Cd2 Se1 Te1 in I-42d, tetragonal was studied in r2SCAN+rVV10, where its calculated E_g equals 1.0 eV.
Within DFT-r2SCAN, the (001) surface of MgZr4N5 in I4/m is found to have an E_ad (intact NH3, r2SCAN) of -0.73 eV.